Crystal	Symmetry	Functional	Remark	Bulk modulus [GPa]	measured
Nb2WVO8	Cmm2, no. 35	PBEsol	not the ground state	255	-
InAlCTe	R3m, no. 160	MACE-MPA-0 (machine-learned potential)	doubtful: it relaxed to a cell whose proportions differ from the given one's by over 8%	63	-
Cs2CdSeSO6	R3m, no. 160	SevenNet-l3i5+D3(BJ) (machine-learned potential)	-	36	-
Li16Nb2P8O	R-3	MACE-MPA-0 (machine-learned potential)	-	50	-
HfTiBN	R3m, no. 160	PET-OMat-S (machine-learned potential)	-	209	-
Ta	Im-3m, no. 229	rev-vdW-DF2	-	198	bulk modulus 190 GPa (adiabatic)
MgZnGeO4	Imma	SevenNet-0 (machine-learned potential)	-	164	-
Sc3Al2InN6	Cm	PET-OMat-S (machine-learned potential)	-	194	-
ordered InP0.4As0.4Sb0.2	I-4m2, no. 119	MACE-MPA-0+D3(BJ) (machine-learned potential)	-	60	-
ordered Mg0.75Zn0.25SiO3	C2, no. 5	MACE-MPA-0 (machine-learned potential)	-	91	-
ordered Cd0.75Zn0.25Te0.5Se0.5	Cmm2, no. 35	LDA	-	54	-
CoNiTe4	P-3m1	MACE-MPA-0 (machine-learned potential)	-	48	-
MgHgZn2S4	P3m1	PET-OMat-S (machine-learned potential)	-	59	-
TaSiC2	P6_3mc, no. 186	PET-OMat-S (machine-learned potential)	-	190	-
ordered Cd0.25Mg0.5Zn0.25O	Pm, no. 6	PBEsol	-	121	-
Ba3ZrTiSnO9	Amm2, no. 38	rigid-ion Morse (force field)	-	165	-